First-principles data

Crystal; Space group; Case; Method; Remark; E − E(C2/m ordering) [meV per atom]
Y2LiNaS4; #1; ordered, space group P1; DFT-LDA; doubtful: it includes the strain energy of another functional's geometry; 33.55
MoSeTe; #44; ordered Imm2 structure with 65% unlike-atom pairs; HSE; doubtful: it includes the strain energy of another functional's geometry; 0.312
ZrHfSr2O6; #53; -; GGA-PBEsol; -; 0.531
TaPb2FeO6; #53; -; DFT-LDA; "not the ground state; doubtful: it includes the strain energy of another functional's geometry"; -31.39
YScN2; Cm; -; DFT-LDA; doubtful: it includes the strain energy of another functional's geometry; -5.123
Ag2InAlO4; P1; -; DFT-LDA; -; -7.135
ordered Mg0.5Zn0.5O; #5; -; DFT-LDA; doubtful: it includes the strain energy of another functional's geometry; 0.890
ordered Cd0.75Zn0.25O; #1; -; r²SCAN; doubtful: it includes the strain energy of another functional's geometry; -1.343
NbTaLi2O6; #15; -; GGA-PBEsol; -; 0.431
ordered Sc0.5In0.5N; #2; -; GGA-PBE; -; 0.931
NbHfN2; #12; -; PET-MAD-S 1.6 (machine-learned potential); -; 40.91
Ti2CN; #12; ordered, space group R-3m; GGA-PBE; doubtful: it includes the strain energy of another functional's geometry; 1.234
PtSSe; #2; ordered P-1 structure with 54% unlike-atom pairs; DFT-LDA; doubtful: it includes the strain energy of another functional's geometry; -1.021
Na2CaZrO4; P1; -; GGA-PBEsol; -; 8.767
SnZnNa2O4; #1; -; GGA-PBEsol; -; 14.31
YLaN2; #166; -; GGA-PBE; -; -9.333